Relaxed structures from a DFT study of P substituting for Al at the coincidence interface of RuAl(110) with Ti(0001)

They can include metastable forms and reference structures, such as a clean host or a free molecule. Learned potentials proposed many of the starting structures, and made any amorphous part.

A periodic cell (Al59PRu60Ti72), relaxed in r2SCAN with the first 38 atoms held:
192
Lattice="8.9482 4.2182 0 -2.9827 12.6547 0 -0.1492 -0.9537 22.2344" pbc="T T T"
Ti 2.856 1.254 19.24
Ti 2.778 13.701 19.25
Ti -0.05 1.439 19.283
Ti -1.22 3.969 19.327
Ti 4.975 8.47 19.323
Ti 6.72 10.925 19.283
Ti 3.974 11.203 19.319
Ti 5.659 13.474 19.33
Ti 6.041 5.853 19.366
Ti 3.259 6.085 19.406
Ti 0.498 6.358 19.377
Ti 2.273 8.807 19.404
Ti -0.477 9.043 19.405
Ti 7.348 3.346 19.546
Ti 4.458 3.516 19.536
Ti 1.592 3.727 19.467
Ti 1.17 11.446 19.471
Ti -1.696 11.624 19.53
Ru 5.856 7.551 21.419
Ru 5.816 11.782 21.43
Ru -0.094 3.385 21.458
Ru 2.894 3.369 21.535
Ru -0.136 7.584 21.454
Ru 2.866 7.565 21.456
Ru -0.166 11.747 21.544
Ru 2.815 11.728 21.479
Ru -0.139 -0.886 21.566
Ru 5.859 3.344 21.566
Al 1.38 1.241 21.705
Al 4.337 1.221 21.696
Al -1.605 5.46 21.748
Al 4.301 13.88 21.736
Al 4.407 5.44 21.793
Al 7.379 5.45 21.752
Al 1.424 5.458 21.792
Al -1.681 9.682 21.786
Al 1.304 9.677 21.804
Al 4.324 9.673 21.759
Ru 0.031 2.184 1.523
Ru 2.999 2.175 1.506
Al 1.517 4.289 1.515
Al 4.497 4.282 1.54
Al 7.472 4.282 1.547
Ru 0.019 6.393 1.54
Ru 6.006 6.4 1.548
Al -1.491 8.5 1.498
Al 1.503 8.504 1.504
Al 4.498 8.506 1.496
Al 7.487 8.509 1.494
Ru 5.981 10.609 1.533
Al -1.486 12.721 1.541
Al 1.495 12.716 1.519
Al 4.474 12.715 1.496
Ru 2.983 14.819 1.516
Ru 5.956 14.82 1.542
Ru 3.017 6.395 1.561
Ru -0.007 10.607 1.563
Ru 2.994 10.608 1.553
Ru 0.008 0.055 3.635
Al 4.48 2.163 3.647
Ru 0.016 4.277 3.624
Ru 2.994 4.274 3.635
Ru 5.976 4.272 3.636
Ru 0.004 8.488 3.616
Ru 2.992 8.491 3.615
Ru 5.982 8.496 3.614
Ru 0.004 12.707 3.632
Ru 2.986 12.704 3.622
Ru 5.965 12.704 3.615
Al 1.507 2.166 3.651
Al -1.484 6.382 3.664
Al 1.503 6.382 3.672
Al 4.497 6.384 3.671
Al 7.476 6.385 3.661
Al -1.496 10.596 3.674
Al 1.493 10.596 3.677
Al 4.48 10.597 3.672
Al 4.472 14.816 3.66
Al 1.505 4.272 5.749
Al 4.48 4.268 5.747
Al 7.466 4.268 5.74
Al -1.492 8.483 5.72
Al 1.492 8.48 5.721
Al 4.475 8.484 5.713
Al 7.472 8.487 5.729
Al -1.498 12.704 5.739
Al 1.483 12.701 5.725
Al 4.468 12.699 5.719
Ru 0.002 2.171 5.759
Ru 2.992 2.168 5.758
Ru -0.003 6.372 5.772
Ru 2.998 6.371 5.771
Ru 5.974 6.378 5.768
Ru -0.004 10.59 5.78
Ru 2.978 10.586 5.782
Ru 5.967 10.59 5.776
Ru 2.982 14.813 5.761
Ru 5.965 14.81 5.77
Al 1.493 2.103 7.797
Al 4.466 2.157 7.848
Al 1.499 6.411 7.824
Ru 5.957 8.469 7.828
Ru 2.956 12.686 7.838
Ru 5.954 12.689 7.836
Ru -0.016 0.039 7.89
Ru 0.066 4.268 7.929
Ru 5.975 4.264 7.868
Al -1.49 6.356 7.886
Al 4.475 6.355 7.884
Al 7.469 6.377 7.862
Ru -0.007 8.481 7.857
Ru 2.98 8.474 7.861
Al -1.509 10.585 7.893
Al 1.477 10.577 7.906
Al 4.467 10.582 7.895
Ru -0.019 12.686 7.864
Al 4.464 14.798 7.863
Ru 2.953 4.268 7.959
P 1.539 4.17 9.822
Al -1.537 8.438 9.846
Al 7.422 8.457 9.816
Al 4.414 12.686 9.825
Al 4.594 4.243 9.911
Al 7.461 4.262 9.938
Al 1.48 8.436 9.893
Al 4.464 8.427 9.867
Al -1.529 12.709 9.905
Al 1.423 12.704 9.854
Ru 2.95 2.21 10.045
Ru 0.057 2.239 10.053
Ru 0.043 6.261 10.133
Ru 5.986 6.398 10.107
Ru 2.95 14.766 10.063
Ru 5.926 14.759 10.123
Ru 2.919 6.229 10.171
Ru -0.036 10.552 10.197
Ru 2.96 10.576 10.198
Ru 5.943 10.555 10.166
Ti 4.415 2.057 12.076
Ti 1.533 2.213 12.147
Ti 0.322 4.757 12.115
Ti 7.599 6.584 12.1
Ti 4.324 14.531 12.112
Ti 3.09 4.566 12.241
Ti -0.702 7.405 12.25
Ti 6.47 9.216 12.233
Ti -1.77 10.073 12.215
Ti 5.5 11.952 12.213
Ti 2.709 12.202 12.226
Ti 4.78 6.821 12.266
Ti 3.761 9.566 12.289
Ti 1.022 9.835 12.316
Ti -0.118 12.395 12.286
Ti -0.028 -0.081 12.367
Ti 6.018 4.338 12.401
Ti 2.047 7.121 12.365
Ti 2.93 1.33 14.516
Ti 0.087 1.55 14.541
Ti -1.058 4.065 14.534
Ti 5.599 13.522 14.523
Ti 2.78 13.781 14.498
Ti 7.419 3.405 14.65
Ti 4.53 3.635 14.614
Ti 1.729 3.879 14.589
Ti 6.243 5.993 14.587
Ti 3.431 6.161 14.63
Ti 0.576 6.387 14.594
Ti 5.06 8.502 14.601
Ti 2.268 8.761 14.634
Ti -0.536 9.005 14.566
Ti 6.729 10.889 14.559
Ti 3.942 11.158 14.57
Ti 1.15 11.403 14.611
Ti -1.651 11.621 14.625
Ti 4.356 1.985 16.98
Ti 1.487 2.211 16.99
Ti 7.605 6.641 16.995
Ti 4.812 6.882 17.041
Ti -0.761 7.407 17.009
Ti 6.5 9.27 17.006
Ti 3.702 9.53 17.008
Ti 0.903 9.765 17.046
Ti -1.899 9.968 17.027
Ti 5.359 11.869 16.975
Ti 2.532 12.076 17.013
Ti 4.227 14.407 17.002
Ti -0.114 -0.17 17.091
Ti 5.986 4.272 17.113
Ti 3.163 4.51 17.109
Ti 0.358 4.784 17.055
Ti 2.022 7.144 17.063
Ti -0.277 12.274 17.066

A slab (Al59PRu60Ti72, net moment 21.9 μB), relaxed in r2SCAN with the first 38 atoms held:
192
Lattice="8.9482 4.2182 0 -2.9827 12.6547 0 0 0 32.91" pbc="T T F"
Ti -0.05 1.439 13.501
Ti 7.728 8.187 13.545
Ti 4.975 8.47 13.54
Ti 6.72 10.925 13.5
Ti 3.974 11.203 13.536
Ti 5.659 13.474 13.548
Ti 2.778 13.701 13.467
Ti -0.127 13.909 13.457
Ti 6.041 5.853 13.583
Ti 3.259 6.085 13.623
Ti 0.498 6.358 13.594
Ti 2.273 8.807 13.621
Ti -0.477 9.043 13.622
Ti 1.592 3.727 13.684
Ti 1.17 11.446 13.688
Ti -1.696 11.624 13.747
Ti 4.458 3.516 13.753
Ti 4.365 16.001 13.763
Ru 5.856 7.551 15.637
Ru 5.816 11.782 15.647
Ru -0.094 3.385 15.675
Ru -0.136 7.584 15.672
Ru 2.866 7.565 15.673
Ru 2.815 11.728 15.696
Ru 5.859 3.344 15.783
Ru 2.894 3.369 15.753
Ru -0.166 11.747 15.761
Ru 5.826 15.987 15.783
Al 1.38 1.241 15.922
Al 1.354 13.876 15.913
Al 4.407 5.44 16.011
Al 7.379 5.45 15.969
Al 1.424 5.458 16.01
Al -1.681 9.682 16.003
Al 1.304 9.677 16.021
Al 4.324 9.673 15.977
Al 7.343 9.678 15.965
Al 4.301 13.88 15.953
Ti 1.516 2.212 6.514
Ti 7.644 6.65 6.513
Ti 4.829 6.88 6.531
Ti 2.022 7.126 6.536
Ti -0.787 7.366 6.516
Ti 6.492 9.222 6.528
Ti 3.681 9.454 6.526
Ti 0.88 9.701 6.538
Ti -1.93 9.941 6.523
Ti 5.336 11.819 6.5
Ti 2.509 12.052 6.511
Ti -0.308 12.277 6.541
Ti 4.188 14.4 6.516
Ti 1.355 14.638 6.522
Ti 5.998 4.295 6.557
Ti 3.182 4.541 6.562
Ti 0.365 4.778 6.552
Ti 5.829 16.715 6.558
Ti 6.708 10.843 8.743
Ti 3.888 11.077 8.74
Ti 5.564 13.433 8.746
Ti 2.745 13.664 8.74
Ti 0.077 1.471 8.754
Ti 4.551 3.585 8.816
Ti 1.738 3.804 8.803
Ti 6.203 5.918 8.767
Ti 3.38 6.155 8.788
Ti 0.571 6.391 8.778
Ti 7.866 8.251 8.781
Ti 5.051 8.492 8.783
Ti 2.238 8.729 8.797
Ti -0.574 8.97 8.779
Ti 1.073 11.313 8.782
Ti -1.746 11.54 8.809
Ti -0.086 13.895 8.752
Ti 4.379 15.999 8.818
Ti 1.462 2.2 11.226
Ti 7.578 6.622 11.223
Ti 4.794 6.87 11.242
Ti -0.788 7.392 11.222
Ti 6.478 9.264 11.241
Ti 3.678 9.511 11.233
Ti 5.326 11.85 11.19
Ti 2.502 12.054 11.225
Ti 4.212 14.399 11.232
Ti 1.352 14.633 11.218
Ti 5.973 4.261 11.32
Ti 3.151 4.507 11.323
Ti 0.346 4.779 11.287
Ti 2.004 7.14 11.266
Ti 0.887 9.743 11.264
Ti -1.914 9.948 11.253
Ti -0.303 12.254 11.273
Ti 5.828 16.687 11.301
Al 7.342 7.563 17.949
Al 4.333 11.769 17.948
Ru -0.113 1.24 17.973
Al 1.373 3.343 17.969
Al 4.354 3.337 17.99
Ru -0.125 5.447 17.99
Ru 2.873 5.449 18.01
Ru 5.862 5.455 17.999
Al -1.631 7.553 17.951
Al 1.364 7.556 17.96
Al 4.356 7.56 17.953
Ru -0.148 9.661 18.013
Ru 2.852 9.663 18.001
Ru 5.839 9.664 17.981
Al -1.628 11.776 17.991
Al 1.355 11.771 17.968
Ru -0.127 13.885 17.956
Ru 2.84 13.875 17.966
Ru 5.813 13.875 17.991
Al 4.345 15.992 17.996
Al 1.367 1.228 20.094
Ru -0.125 3.339 20.084
Ru 2.856 3.336 20.09
Ru 5.835 3.335 20.091
Al 1.365 5.448 20.112
Al 4.357 5.448 20.117
Al 7.341 5.448 20.11
Ru -0.129 7.554 20.075
Ru 2.858 7.555 20.079
Ru 5.846 7.557 20.078
Al -1.635 9.662 20.116
Al 1.362 9.662 20.119
Al 4.352 9.662 20.108
Al 7.329 9.665 20.108
Ru -0.13 11.773 20.084
Ru 2.853 11.771 20.077
Ru 5.834 11.771 20.071
Al 1.358 13.88 20.098
Al 4.337 13.88 20.104
Ru 5.833 15.992 20.088
Ru -0.124 1.231 22.22
Al 1.363 3.34 22.197
Al 4.343 3.334 22.2
Ru -0.127 5.447 22.217
Ru 2.856 5.448 22.216
Ru 5.841 5.448 22.217
Al -1.614 7.555 22.18
Al 1.366 7.559 22.191
Al 4.349 7.554 22.192
Al 7.331 7.556 22.198
Ru -0.137 9.669 22.217
Ru 2.867 9.669 22.218
Ru 5.839 9.662 22.223
Al -1.626 11.773 22.183
Al 1.364 11.773 22.18
Al 4.351 11.772 22.177
Ru -0.139 13.877 22.213
Ru 2.859 13.876 22.213
Ru 5.833 13.881 22.225
Al 4.338 15.992 22.191
Al 1.363 1.219 24.336
Ru -0.122 3.338 24.305
Ru 2.849 3.337 24.314
Ru 5.834 3.336 24.308
Al 1.367 5.45 24.309
Al 4.345 5.445 24.307
Al 7.325 5.449 24.321
Ru -0.125 7.556 24.302
Ru 2.862 7.557 24.309
Ru 5.834 7.557 24.303
Al 1.365 9.624 24.271
Al -1.615 9.672 24.337
Al 4.348 9.673 24.339
Al 7.336 9.663 24.324
Ru -0.094 11.773 24.314
Ru 2.82 11.772 24.313
Ru 5.849 11.774 24.272
Al 1.36 13.922 24.268
Al 4.338 13.873 24.336
Ru 5.825 15.991 24.275
P 1.363 11.773 26.205
Ru -0.164 1.222 26.418
Al 1.384 3.274 26.398
Al 4.341 3.267 26.384
Ru -0.091 5.448 26.409
Ru 2.857 5.446 26.407
Ru 5.801 5.444 26.409
Al -1.575 7.6 26.383
Al 1.369 7.623 26.379
Al 4.326 7.62 26.395
Al 7.33 7.555 26.382
Ru 5.876 9.67 26.419
Ru -0.07 9.821 26.403
Ru 2.803 9.817 26.404
Al -1.736 11.778 26.381
Al 4.463 11.766 26.378
Ru -0.077 13.728 26.403
Ru 2.796 13.724 26.403
Ru 5.836 13.882 26.419
Al 4.302 15.946 26.389

A slab (Al59PRu60Ti72, net moment 21.7 μB), relaxed in r2SCAN with the first 38 atoms held:
192
Lattice="8.9482 4.2182 0 -2.9827 12.6547 0 0 0 32.91" pbc="T T F"
Ti -0.05 1.439 13.501
Ti 7.728 8.187 13.545
Ti 4.975 8.47 13.54
Ti 6.72 10.925 13.5
Ti 3.974 11.203 13.536
Ti 5.659 13.474 13.548
Ti 2.778 13.701 13.467
Ti -0.127 13.909 13.457
Ti 6.041 5.853 13.583
Ti 3.259 6.085 13.623
Ti 0.498 6.358 13.594
Ti 2.273 8.807 13.621
Ti -0.477 9.043 13.622
Ti 1.592 3.727 13.684
Ti 1.17 11.446 13.688
Ti -1.696 11.624 13.747
Ti 4.458 3.516 13.753
Ti 4.365 16.001 13.763
Ru 5.856 7.551 15.637
Ru 5.816 11.782 15.647
Ru -0.094 3.385 15.675
Ru -0.136 7.584 15.672
Ru 2.866 7.565 15.673
Ru 2.815 11.728 15.696
Ru 5.859 3.344 15.783
Ru 2.894 3.369 15.753
Ru -0.166 11.747 15.761
Ru 5.826 15.987 15.783
Al 1.38 1.241 15.922
Al 1.354 13.876 15.913
Al 4.407 5.44 16.011
Al 7.379 5.45 15.969
Al 1.424 5.458 16.01
Al -1.681 9.682 16.003
Al 1.304 9.677 16.021
Al 4.324 9.673 15.977
Al 7.343 9.678 15.965
Al 4.301 13.88 15.953
Ti 1.511 2.212 6.513
Ti 0.36 4.778 6.55
Ti 7.639 6.65 6.511
Ti 4.824 6.88 6.529
Ti 2.017 7.126 6.534
Ti -0.791 7.366 6.514
Ti 6.488 9.222 6.526
Ti 3.676 9.454 6.524
Ti 0.876 9.702 6.536
Ti -1.935 9.941 6.521
Ti 5.332 11.819 6.498
Ti 2.504 12.051 6.509
Ti -0.312 12.277 6.54
Ti 4.183 14.4 6.514
Ti 1.351 14.638 6.52
Ti 5.994 4.295 6.556
Ti 3.177 4.542 6.56
Ti 5.824 16.716 6.556
Ti 6.704 10.843 8.741
Ti 3.884 11.078 8.738
Ti 5.561 13.433 8.744
Ti 2.741 13.664 8.739
Ti 0.073 1.471 8.753
Ti 4.547 3.585 8.814
Ti 1.734 3.804 8.802
Ti 6.199 5.918 8.765
Ti 3.376 6.156 8.786
Ti 0.567 6.39 8.777
Ti 7.862 8.251 8.779
Ti 5.048 8.491 8.781
Ti 2.234 8.729 8.796
Ti -0.578 8.97 8.777
Ti 1.069 11.313 8.78
Ti -1.75 11.539 8.807
Ti -0.09 13.895 8.75
Ti 4.375 15.999 8.816
Ti 1.46 2.199 11.225
Ti 7.577 6.622 11.224
Ti 4.792 6.87 11.242
Ti -0.789 7.393 11.222
Ti 6.477 9.264 11.239
Ti 3.676 9.511 11.232
Ti 5.325 11.85 11.189
Ti 2.5 12.054 11.225
Ti 4.211 14.399 11.231
Ti 1.35 14.634 11.217
Ti 5.973 4.261 11.319
Ti 3.15 4.507 11.322
Ti 0.345 4.778 11.287
Ti 2.003 7.14 11.266
Ti 0.886 9.743 11.263
Ti -1.915 9.948 11.252
Ti -0.306 12.254 11.272
Ti 5.826 16.686 11.3
Al 4.358 7.561 17.947
Al 7.342 7.564 17.948
Al 4.335 11.769 17.948
Ru -0.113 1.24 17.972
Al 1.374 3.344 17.968
Al 4.354 3.336 17.991
Ru -0.125 5.449 17.988
Ru 2.873 5.451 18.011
Ru 5.862 5.453 17.998
Al -1.636 7.554 17.951
Al 1.362 7.557 17.961
Ru -0.148 9.662 18.014
Ru 2.851 9.664 18.002
Ru 5.837 9.665 17.982
Al -1.629 11.776 17.989
Al 1.355 11.771 17.971
Ru -0.127 13.883 17.956
Ru 2.84 13.873 17.965
Ru 5.814 13.876 17.993
Al 4.347 15.992 17.999
Al 1.372 1.228 20.093
Ru -0.124 3.339 20.079
Ru 2.856 3.337 20.089
Ru 5.838 3.335 20.093
Al 1.363 5.45 20.11
Al 4.356 5.449 20.114
Al 7.341 5.448 20.106
Ru -0.138 7.563 20.075
Ru 2.864 7.565 20.073
Ru 5.842 7.559 20.074
Al -1.625 9.662 20.124
Al 1.36 9.662 20.126
Al 4.341 9.664 20.118
Al 7.333 9.667 20.101
Ru -0.135 11.764 20.086
Ru 2.857 11.763 20.08
Ru 5.831 11.772 20.078
Al 1.36 13.88 20.093
Al 4.33 13.879 20.099
Ru 5.838 15.991 20.092
Al 1.363 7.499 22.127
Al 1.364 11.831 22.134
Ru -0.12 1.23 22.21
Al 1.361 3.343 22.191
Al 4.348 3.334 22.195
Ru -0.135 5.446 22.224
Ru 2.86 5.447 22.222
Ru 5.837 5.449 22.213
Al -1.618 7.562 22.191
Al 4.342 7.563 22.188
Al 7.326 7.553 22.187
Ru 5.839 9.665 22.202
Al -1.612 11.767 22.197
Al 4.34 11.768 22.193
Ru -0.132 13.885 22.217
Ru 2.859 13.884 22.221
Ru 5.833 13.882 22.202
Al 4.35 15.996 22.196
Ru -0.075 9.663 22.291
Ru 2.799 9.664 22.29
Al 1.378 1.216 24.306
Ru -0.127 3.339 24.291
Ru 2.855 3.339 24.293
Ru 5.838 3.339 24.293
Al 7.331 5.448 24.31
Al 1.363 5.456 24.328
Al 4.334 5.461 24.308
Ru 5.832 7.544 24.291
Ru -0.074 7.629 24.284
Ru 2.799 7.63 24.285
Al -1.716 9.667 24.303
P 1.362 9.663 24.25
Al 4.44 9.661 24.304
Al 7.333 9.677 24.315
Ru -0.073 11.7 24.288
Ru 2.799 11.698 24.287
Ru 5.836 11.773 24.291
Al 1.364 13.875 24.324
Al 4.34 13.871 24.313
Ru 5.844 16.005 24.295
Ru -0.012 9.663 26.25
Ru 2.738 9.664 26.25
Ru -0.108 1.229 26.398
Al 4.356 3.306 26.383
Al 1.354 3.37 26.382
Ru -0.168 5.439 26.404
Ru 2.894 5.434 26.408
Ru 5.82 5.447 26.399
Al 1.365 7.433 26.442
Al 7.317 7.533 26.374
Al -1.6 7.585 26.366
Al 4.325 7.587 26.368
Ru 5.844 9.669 26.417
Al -1.598 11.742 26.373
Al 4.325 11.744 26.368
Al 1.361 11.896 26.446
Ru -0.166 13.897 26.405
Ru 2.893 13.891 26.402
Ru 5.829 13.877 26.416
Al 4.358 16.015 26.378

A slab (Al59PRu60Ti72, net moment 23.3 μB), relaxed in r2SCAN with the first 38 atoms held:
192
Lattice="8.9482 4.2182 0 -2.9827 12.6547 0 0 0 32.91" pbc="T T F"
Ti -0.05 1.439 13.501
Ti 7.728 8.187 13.545
Ti 4.975 8.47 13.54
Ti 6.72 10.925 13.5
Ti 3.974 11.203 13.536
Ti 5.659 13.474 13.548
Ti 2.778 13.701 13.467
Ti -0.127 13.909 13.457
Ti 6.041 5.853 13.583
Ti 3.259 6.085 13.623
Ti 0.498 6.358 13.594
Ti 2.273 8.807 13.621
Ti -0.477 9.043 13.622
Ti 1.592 3.727 13.684
Ti 1.17 11.446 13.688
Ti -1.696 11.624 13.747
Ti 4.458 3.516 13.753
Ti 4.365 16.001 13.763
Ru 5.856 7.551 15.637
Ru 5.816 11.782 15.647
Ru -0.094 3.385 15.675
Ru -0.136 7.584 15.672
Ru 2.866 7.565 15.673
Ru 2.815 11.728 15.696
Ru 5.859 3.344 15.783
Ru 2.894 3.369 15.753
Ru -0.166 11.747 15.761
Ru 5.826 15.987 15.783
Al 1.38 1.241 15.922
Al 1.354 13.876 15.913
Al 4.407 5.44 16.011
Al 7.379 5.45 15.969
Al 1.424 5.458 16.01
Al -1.681 9.682 16.003
Al 1.304 9.677 16.021
Al 4.324 9.673 15.977
Al 7.343 9.678 15.965
Al 4.301 13.88 15.953
P 0.569 13.451 4.866
Ti 1.708 2.088 6.159
Ti 2.349 12.163 6.277
Ti 6.049 4.359 6.549
Ti 0.4 4.728 6.538
Ti 7.726 6.687 6.495
Ti 2.041 7.123 6.501
Ti 6.507 9.229 6.499
Ti 3.648 9.479 6.538
Ti -1.961 9.871 6.527
Ti 5.28 11.825 6.511
Ti 3.242 4.606 6.569
Ti 4.861 6.919 6.582
Ti -0.78 7.349 6.554
Ti 0.889 9.683 6.56
Ti 4.189 14.383 6.575
Ti 5.798 16.654 6.606
Ti 4.381 2.118 6.695
Ti -0.405 12.194 6.674
Ti 0.162 1.499 8.641
Ti 1.773 3.72 8.681
Ti 6.686 10.849 8.734
Ti 3.821 11.112 8.691
Ti 6.276 5.944 8.758
Ti 3.377 6.185 8.813
Ti 0.609 6.36 8.757
Ti 7.868 8.283 8.783
Ti 5.064 8.544 8.783
Ti 2.226 8.693 8.808
Ti -0.567 8.996 8.787
Ti 1.108 11.304 8.787
Ti 5.572 13.429 8.787
Ti 2.751 13.608 8.763
Ti -0.122 13.896 8.803
Ti 4.316 15.993 8.846
Ti 4.582 3.695 8.9
Ti -1.803 11.489 8.89
Ti 1.457 2.202 11.174
Ti 7.588 6.62 11.228
Ti 4.803 6.868 11.238
Ti -0.785 7.382 11.215
Ti 6.486 9.263 11.239
Ti 3.677 9.512 11.229
Ti 5.317 11.839 11.189
Ti 2.502 12.054 11.215
Ti 4.216 14.405 11.245
Ti 1.364 14.64 11.226
Ti 5.968 4.277 11.342
Ti 3.131 4.505 11.324
Ti 0.361 4.778 11.283
Ti 2.003 7.151 11.274
Ti 0.89 9.748 11.274
Ti -1.913 9.931 11.271
Ti -0.295 12.247 11.288
Ti 5.824 16.699 11.301
Al 7.341 7.563 17.947
Ru -0.114 1.237 17.971
Al 1.374 3.342 17.969
Al 4.356 3.336 17.993
Ru -0.125 5.447 17.99
Ru 2.873 5.449 18.012
Ru 5.861 5.453 17.999
Al -1.635 7.553 17.959
Al 1.361 7.557 17.964
Al 4.354 7.56 17.953
Ru -0.148 9.662 18.009
Ru 2.85 9.665 17.997
Ru 5.839 9.666 17.979
Al -1.624 11.775 17.997
Al 1.354 11.771 17.98
Al 4.329 11.769 17.955
Ru -0.127 13.883 17.953
Ru 2.84 13.873 17.963
Ru 5.813 13.875 17.988
Al 4.349 15.991 18.003
Al 1.366 1.229 20.084
Ru -0.127 3.339 20.08
Ru 2.856 3.334 20.088
Ru 5.84 3.333 20.096
Al 1.365 5.448 20.114
Al 4.356 5.447 20.119
Al 7.339 5.444 20.107
Ru -0.134 7.554 20.08
Ru 2.858 7.556 20.078
Ru 5.847 7.555 20.075
Al -1.637 9.659 20.102
Al 1.36 9.662 20.112
Al 4.352 9.66 20.097
Al 7.331 9.667 20.105
Ru -0.13 11.771 20.105
Ru 2.853 11.77 20.098
Ru 5.824 11.768 20.087
Al 1.359 13.878 20.091
Al 4.337 13.88 20.09
Ru 5.843 15.992 20.102
Ru -0.125 1.227 22.207
Al 1.361 3.337 22.191
Al 4.345 3.333 22.189
Ru -0.129 5.446 22.219
Ru 2.856 5.447 22.223
Ru 5.841 5.446 22.22
Al -1.628 7.554 22.195
Al 1.364 7.558 22.181
Al 4.352 7.553 22.186
Al 7.33 7.554 22.192
Ru -0.149 9.674 22.201
Ru 2.873 9.676 22.202
Ru 5.839 9.663 22.21
Al -1.608 11.771 22.239
Al 1.364 11.771 22.221
Al 4.333 11.772 22.234
Ru -0.146 13.868 22.197
Ru 2.87 13.868 22.197
Ru 5.832 13.88 22.204
Al 4.351 15.991 22.205
Al 1.361 9.61 24.178
Al 1.364 13.932 24.176
Al 1.336 1.238 24.304
Ru -0.127 3.344 24.3
Ru 2.85 3.334 24.297
Ru 5.844 3.334 24.297
Al 1.365 5.446 24.322
Al 4.347 5.445 24.322
Al 7.335 5.442 24.317
Ru 5.839 7.548 24.299
Ru -0.136 7.555 24.291
Ru 2.861 7.556 24.293
Al -1.656 9.651 24.303
Al 4.374 9.652 24.306
Al 7.325 9.667 24.319
Ru 5.825 11.764 24.312
Al 4.377 13.891 24.304
Ru 5.847 15.997 24.315
Ru -0.078 11.77 24.492
Ru 2.802 11.77 24.491
Al 4.353 3.37 26.348
Al 1.356 7.52 26.343
Ru -0.007 9.787 26.291
Ru 2.72 9.779 26.291
Ru 0.006 13.763 26.291
Ru 2.73 13.753 26.291
Ru -0.154 1.224 26.42
Al 1.4 3.276 26.384
Ru -0.124 5.423 26.414
Ru 2.855 5.445 26.418
Ru 5.834 5.467 26.414
Al -1.569 7.598 26.375
Al 4.309 7.614 26.381
Al 7.33 7.553 26.38
Ru 5.864 9.664 26.422
Ru 5.836 13.881 26.432
Al 4.294 15.946 26.38
Al -1.73 11.783 26.481
Al 4.456 11.759 26.478
